DFT results

ScPtNiSn [F-43m], neutral Ni-on-Sn antisite, 32-atom cell / BEEF-vdW / mean density of states in a window of roughly ±0.4 eV centred on E_F 0.618 states/eV per atom
Ba2MgS2I2 [I4/mmm] / PET-MAD-S 1.6 (machine-learned potential) / arithmetic mean of the Voigt and Reuss shear moduli 18.88 GPa / Young's modulus (Voigt–Reuss–Hill average) 47.55 GPa / c11 69.30 GPa / c12 28.52 GPa / c13 15.26 GPa / c33 48.15 GPa
Al6 Cr1 Hf1 [P4/mmm, #123], neutral Cr-on-Hf antisite defect (Cr(Hf)), 32-site supercell / r²SCAN / mean outward displacement of first-shell atoms from the defect site -0.036 Å / maximum host-atom displacement 0.079 Å
Hf1 O8 Ti1 Zr2 [C2/m, #12], neutral Zr-site vacancy (V(Zr)), 36 atoms per supercell, pure elements as reference / GGA-PBEsol (remark: doubtful) / defect formation enthalpy ΔH_f 16.6 eV